Computed values

Q: What does r2SCAN ΔSCF on r2SCAN+rVV10 geometries give for an O atom (bonded to 2 Si of the surface) of adsorbed atomic O on OH/H-terminated Si0.5Ge0.5(100) (OH on Si and H on Ge of each dimer, alternating sides along the row) (areal coverage of 0.82 per square nanometer) (remark: not checked against measurements; one random arrangement of the alloy; a bond of the surface opens)?
A: The core-level O 1s binding-energy shift (relative to O bonded to 2 H in gaseous H2O) is -4.29 eV, the initial-state part of the O 1s shift (relative to O bonded to 2 H in gaseous H2O) is 0.00 eV and the final-state (screening) part of the O 1s shift (relative to O bonded to 2 H in gaseous H2O) is -4.29 eV.

Q: What does PBEsol (partly with r2SCAN force constants) + T-matrix give for an Er-on-Ga substitution (Er_Ga) in gallium nitride (charge state q = 0) (remark: not checked against measurements; from a small supercell, whose images affect the defect strongly)?
A: The lowest resonant phonon-scattering frequency (sharp or broad, from the scattering phase shifts) is 2.5 THz.

Q: What does ωB97M-V//ωB97X-D3(BJ) give for the gas-phase addition MoO2(acac)2 + BH3 → MoH(O)(BH2O)(acac)2 (acac: acetylacetonate) (remark: not checked against measurements)?
A: The transition-state enthalpy at 298 K (relative to the separated reactants, singlet path, step 1 of 2) is -34.2 kJ/mol.

Task: estimate the LAK with a full core hole on r2SCAN geometries result for an O atom (neighbours Ga at 1.87 Å (which has 4 O), Ga at 1.90 Å (3 O), Zn at 2.05 Å (4 O); 2.06 Å from the defect) at an O vacancy (charge 0; the missing O was bonded to 2 Ga and 1 Zn; nearest metals Ga at 1.4 Å, Zn at 1.9 Å, Ga at 2.0 Å, Ga at 3.3 Å and Ga at 3.4 Å) in amorphous Ga-Zn mixed oxide with a molar Ga-to-Zn ratio of 1:1 (remark: such values missed their lab check; a learned potential made the glass).
Answer: shift of the onset of the O K-edge absorption (relative to the same atom without the defect) -0.68 eV and shift of the centroid of the O K-edge absorption (relative to the same atom without the defect) -0.40 eV

Q: What does r2SCAN molecular dynamics give for a recoiling Al atom in AlN in P63mc (wurtzite structure, bonded to 4 N, 192-atom cell at 0 K, kicked about 3° off [000-1], 69° from pointing at a bonded neighbour, on a line that passes 0.2 Å from the N atom 3.1 Å ahead, one trajectory after a recoil of 106 eV)?
A: The kinetic energy of the struck atom (at 405.61 fs) is 0.20 eV.

Q: What does RPBE//rev-vdW-DF2 give for CH2C(CH)O(ads) → CH2C(C)O(ads) + H(ads) on RuAl(110) with mixed Al/Ru termination?
A: The activation barrier from the adsorbed reactant is 0.79 eV.

Q: What does r2SCAN+rVV10 give for the band of the bend of SiH bonded to three Si (4 modes per cell) beside the reacting site before the step SiHCl3(g) → SiHCl2* + Cl* (at two bonded surface atoms (bare Ge and bare Ge)) on otherwise H-covered Si(110) (1.3 nm² cell)?
A: The harmonic wavenumber of the band's lowest mode is 614 cm-1 and the harmonic wavenumber of the band's highest mode is 633 cm-1.

Task: estimate the r2SCAN ΔSCF result for an O atom (neighbours Ga at 1.80 Å (which has 4 O), Zn at 1.91 Å (4 O), Zn at 1.92 Å (4 O)) in amorphous Ga-Zn oxide (Ga:Zn = 1:2) (defect-free, quenched sample 5) (remark: not checked against measurements; a learned potential made the glass).
Answer: core-level O 1s binding-energy shift (relative to its element's mean in the defect-free film) -0.73 eV

Task: estimate the r2SCAN on HSE06 geometries result for a Be–vacancy defect pair (Be_Ga–v_As) in gallium arsenide (charge -1, spin 1/2, about Cs symmetry, nucleus: Ga with 3 As at 2.51 to 2.64 Å and 1 Ga at 2.85 Å, 3.55 Å from the atom with the most spin, mean of 2 alike) (remark: this charge is never the stable one; the isotropic part lacks core polarization; in a test radical the isotropic part was over 25% off the all-electron value).
Answer: isotropic ⁶⁹Ga hyperfine coupling a 231 MHz and axial ⁶⁹Ga hyperfine coupling b (A∥ = a + 2b) 9.86 MHz

Task: estimate the PBEsol on r2SCAN geometries result for solute Au atoms in hafnium in P6_3/mmc (remark: the same calculation in r2SCAN missed its lab check on differences between solutes).
Answer: equilibrium activation energy of diffusion by vacancies, from its most stable site 3.08 eV

Task: estimate the DFT (r2SCAN) result for interstitial F at the Σ5 (210)[001] symmetric tilt grain boundary in fluorite NiSi2 (Γ = 1/1.30 atoms/nm²) (remark: not checked against measurements; it's nearly two separate defects in one place; the cut leaves faces that lie above the crystal's plain ones; a host atom has crossed to the other face).
Answer: Rice-Wang change in the work of separation per solute atom (negative if embrittling) (solute left where the cleavage finds it) -0.57 eV, change in the work of separation per area (solute left where the cleavage finds it) -0.07 J/m² and free-surface segregation energy from an interstitial site in bulk NiSi2 (negative if bound) (solute left where the cleavage finds it) -2.90 eV

Q: What does RPBE on rescaled r2SCAN geometries give for a suspended 0.42 nm diameter [0001]-oriented nanowire of Al3Ni2 in P-3m1 (5 atoms/cell, cell formula Al3Ni2, 300 K, I ∥ wire axis) (remark: not checked against measurements; run without spin, though it may be magnetic)?
A: The ballistic conductance is 2.45 G₀, the ballistic conductance per cross-sectional area is 1.32 ×10¹⁵ S/m², the ratio to the bulk's ballistic conductance per area is 2.94 and the ratio to the bulk's conductivity (at the same constant relaxation time) is 1.96.

Q: What does LAK on r2SCAN geometries give for a Ga atom (bonded to 6 O at 1.86 to 2.21 Å) in Ga2O3 in the amorphous phase (pristine structure from quench run 5) (remark: such values missed their lab check; a learned potential made the glass)?
A: The quadrupole coupling C_Q of ⁷¹Ga is -18.1 MHz.

Q: What does ωB97M-V/C-PCM//B3LYP-D4 give for the aqueous cleavage of the Si-O bond of Si(OH)3-OTi(OH)3 (a cluster model of a silicate of Ti) by water (3 further explicit waters, in pure water, associative path) (remark: this method missed its lab check; the change with temperature is unreliable; the metal has fewer neighbors than in many solids, so may react far more easily than its film; the metal may hold too few waters; forms with a further bridge, which can be much lower, were left out)?
A: The log10 of the Eyring rate per bond in s⁻¹ (80 °C, in pure water) is 2.1 and the log10 of the Eyring rate per bond in s⁻¹ (160 °C, in pure water) is 3.4.

Q: What does optB86b-vdW on r2SCAN geometries give for an Os-on-C substitution (Os_C) in AlTa2C in P6_3/mmc (remark: not checked against measurements; the whole cell distorts, so it may depend on the cell's size)?
A: The solution energy (against bulk Os and diamond) is 5.88 eV.

Task: estimate the r2SCAN on HSE06 geometries result for interstitial Rh in β-Si3N4 in P63/m (charge +2, spin 1/2, about Ci symmetry, nucleus: Si with 4 N at 1.70 to 1.78 Å, 2.81 Å from the atom with the most spin, mean of 2 alike).
Answer: net spin on the atom (in its Voronoi cell) 0.000 electrons

Task: estimate the optB88-vdW//rev-vdW-DF2 result for CH2N(ads) → CH2(ads) + N(ads) on Ti5Si3(0001) with mixed Si/Ti termination (remark: not checked against measurements; the program warned about an electronic state; an adsorbed atom has sunk below the surface).
Answer: reaction energy (each species adsorbed separately) -2.86 eV

Task: estimate the DFT (PBEsol) result for wurtzite GaN with Zn on 8.33% of the cation sites and Zr on 8.33% of the cation sites ((0001) film at +2% biaxial strain, one quasi-random Ga40Zn4Zr4N48 cell) (remark: the same calculation in HSE06 missed its lab check).
Answer: calculated band gap (counting any defect levels) 1.4 eV

Task: estimate the ωB97X-D3(BJ) result for the gas-phase protolysis RuCp2 + CH3CH2OH → Ru(CH3CH2O)Cp + CpH.
Answer: Ru-C distance (reacting bond in the first reactant) 2.17 Å, Ru-C Mayer bond order (reacting bond in the first reactant) 2.44, Hirshfeld charge on the Ru in the first reactant 0.30 e, H-O distance (reacting bond in the second reactant) 0.96 Å and H-O Mayer bond order (reacting bond in the second reactant) 0.98

Q: What does hybrid DFT (HSE06) give for Mg on Si's site next to Ti on Si's site in 4H-SiC in P63mc (4H polytype, charge -1, spin 1/2, on the quasi-cubic site of Si and the quasi-cubic site of Si, about C1 symmetry, nucleus: C with 4 Si at 1.88 to 1.90 Å, 2.88 Å from the atom with the most spin)?
A: The isotropic ¹³C hyperfine coupling a is 13.4 MHz, the axial ¹³C hyperfine coupling b (A∥ = a + 2b) is 6.06 MHz, the net spin on the atom (in its Voronoi cell) is 0.054 electrons, the net s spin on the atom (in its PAW sphere) is 0.003 electrons and the net p spin on the atom (in its PAW sphere) is 0.032 electrons.

Q: What does r2SCAN ΔSCF on HSE06 geometries give for an O atom (bonded to 3 Zr at 2.00 to 2.14 Å; 2.8 Å from the defect's centre; 4.2 Å into the amorphous ZrO2 from the interface) at an O vacancy (charge 0; 5.6 Å into the amorphous ZrO2 from the interface) in a stack of amorphous ZrO2 on amorphous Al2O3 (remark: atoms' shifts narrowly missed their lab check; one small model of the interface)?
A: The core-level O 1s binding-energy shift (relative to the same atom without the defect) is -0.09 eV.

Q: What does finite-field PBEsol give for those unreacted O-H bonds that were held in place (4 per cell) around the step OH* + aniline → NHPh* + H2O on hydroxyl-terminated monoclinic HfO2(-111) with 2.3 terminal and 2.3 bridged OH per nm² (computational cell 1.3 nm² in area) (remark: not checked against measurements; each bond is taken as a local mode)?
A: The summed infrared intensity of their stretches (before the step, field normal to the surface) is 104 km/mol.

Q: What does ωB97X-D3(BJ) give for the gas-phase conversion of Ta(CH3)3Cl2 to Ta(CH3)3ClI via protonolysis by HI with release of HCl?
A: The Ta-Cl distance (reacting bond in the first reactant) is 2.33 Å, the Ta-Cl Mayer bond order (reacting bond in the first reactant) is 1.11, the Hirshfeld charge on the Ta in the first reactant is 0.68 e, the H-I distance (reacting bond in the second reactant) is 1.61 Å and the H-I Mayer bond order (reacting bond in the second reactant) is 0.99.

Q: What does r2SCAN+rVV10 give for the reaction O-H* + (O)2WF4* → (O)3WF3* + HF (later ligand exchange; following O-H* + WF6 → O-WF5* + HF and then O-H* + O-WF5* → (O)2WF4* + HF; the grafted W is bonded to two O and one OH of the surface) on hydroxylated Al2O3(0001) of the α phase, with 15.3 bridging OH groups per nm² (simulation box cross-sectional area: 1.37 nm2)?
A: The change in the cell's outward dipole (after the step, with any gaseous product gone, from the surface before the step) is -0.05 e Å.

Q: What does PBEsol on HSE06 geometries give for an Al–N defect pair (Al_Zr–N_O) in monoclinic zirconium dioxide (charge +3, spin 1/2, on the O site with 3 Zr at a mean 2.09 Å, about C1 symmetry, nucleus: Zr with 7 O at 2.07 to 2.31 Å, 3.23 Å from the atom with the most spin) (remark: the isotropic part lacks core polarization)?
A: The axial ⁹¹Zr hyperfine coupling b (A∥ = a + 2b) is -3.71 MHz.

Q: What does r2SCAN+rVV10//rev-vdW-DF2 give for CH3N(CH3)CH2CH2NCH3 on Al-terminated NiAl(100) (remark: the same calculation in rev-vdW-DF2 missed its lab check)?
A: The formation energy (against CH4(g), NH3(g) and H2(g)) is 3.18 eV.

Task: estimate the r2SCAN molecular dynamics result for one impact of a neutral 35 eV Ar atom on bare Ru(0001) (incident along the normal, on a line that passes 0.77 Å from Ru at the top and 1.30 Å from Ru 2.0 Å below the top, slab at 0 K, depths below the host's highest atom, negative above it) (remark: one trajectory, not a mean).
Answer: kinetic energy of the projectile (at 1 fs) 35.02 eV, kinetic energy of the projectile (at 6 fs) 34.95 eV, kinetic energy of the projectile (at 11 fs) 34.74 eV, kinetic energy of the projectile (at 16 fs) 33.55 eV, kinetic energy of the projectile (at 21.4 fs) 24.01 eV and kinetic energy of the projectile (at 25.3 fs) 10.01 eV

Q: What does r2SCAN + one-dimensional multiphonon theory with HSE06 coupling give for C on O's site next to interstitial H in bixbyite In2O3 in Ia-3 (net spin 1 μB at charge 0 and 0 μB at charge -1) (remark: one charge is never the lowest (negative U); the carrier changes its orbital on the way; such values missed their lab check badly, and real capture can be far faster)?
A: The direct multiphonon capture cross-section at 300 K (electron capture at charge 0) is 2.2e-18 cm².

Q: What does DFT (PBEsol) give for a 6-atom Ta cluster on Pt(111) (lowest form found, unreacted with the surface) (remark: the same calculation in r2SCAN+rVV10 missed its lab check; a larger cell may hold a lower, longer shape; rests on an intact structure that is metastable against reacting with the surface)?
A: The binding energy per atom against isolated adatoms (positive if bound) is -0.35 eV, the energy to detach one atom as an isolated adatom is -0.34 eV, the energy per atom relative to the bulk metal is 0.56 eV, the binding energy per atom against free atoms (positive if bound) is 8.37 eV, the energy to split into adsorbed clusters of 4 and 2 atoms is 0.28 eV and the energy to split into adsorbed clusters of 3 and 3 atoms is 0.62 eV.

Q: What does HSE06 on r2SCAN geometries give for AlSb (F-43m) at a substitutional Ge doping level of 5.4×10²⁰ cm⁻³ (Al-site dopant fraction x = 3.12%) (ordered neutral dopants, r2SCAN+rVV10 lattice parameters of the pristine host, spin-orbit coupling neglected) (remark: not checked against measurements; one dopant per cell can't show mixed charge states)?
A: The number of free carriers per dopant in the host's bands is 0.00.

Q: What does LAK on r2SCAN geometries give for a Zn atom (bonded to 4 O at 1.93 to 2.09 Å) in amorphous In-Zn mixed oxide with a molar In-to-Zn ratio of 1:5 (pristine structure from quench run 4) (remark: such values missed their lab check; a learned potential made the glass)?
A: The quadrupole coupling C_Q of ⁶⁷Zn is -25.5 MHz.

Task: estimate the hybrid DFT (HSE06) result for a P-on-Se substitution (P_Se) in ordered Mg0.125Zn0.875Se in F-43m (ordered alloy, 16e site, 3 Zn + 1 Mg neighbours at a mean 2.47 Å, pure elements as reservoirs) (remark: a lower state may be missing; not checked against measurements).
Answer: formation energy with Fermi level in mid gap 2.02 eV, most stable charge with Fermi level in mid gap -1 e, formation energy with Fermi level at valence band top (charge +1) 2.39 eV, formation energy with Fermi level at valence band top (charge 0) 2.58 eV and formation energy with Fermi level at valence band top (charge -1) 3.27 eV